{"compound": "CaNiIn4", "space_group": "Cmcm", "method": "PBEsol", "remark": "not checked against measurements", "square of the intraband plasma energy along the a axis [eV²]": 35.0, "square of the intraband plasma energy along the b axis [eV²]": 17.9, "c-axis Drude plasma energy squared [eV²]": 24.3}